Simulation summary

the aqueous cleavage of the Si-O bond of SiF2-O in the ring SiF2O(SiH2O)3 (a cluster model of SiO2) by acid hydrolysis with H3O⁺, 3 further explicit waters, etchant at 1 mol/L, associative path
functional: PBE0-D3(BJ)/SMD//B3LYP-D4
remark: this method missed its lab check; in ωB97M-V/SMD it lies below a neighboring minimum, so is no barrier from that side; probably too high, as the hydronium must stay beside the bond
ΔG_TS4 relative to the sum of the isolated reactants (Si-O scission, T = 25 °C): 77.9 kJ mol⁻¹

single F-for-O substitution in amorphous-phase InGaZnO4, at an O site originally bonded to Ga at 1.83 Å, Ga at 1.85 Å, Zn at 1.96 Å
functional: DD-PBE0
remark: a learned potential made the glass; not checked against measurements; one site in one model
incorporation energy of ½F2 into the O vacancy (initial charge 0, final charge +1, Fermi energy at the CBM, negative if exothermic): -3.79 eV
incorporation energy of ½F2 into the O vacancy (initial charge +2, final charge +1, Fermi energy at the CBM, negative if exothermic): -4.62 eV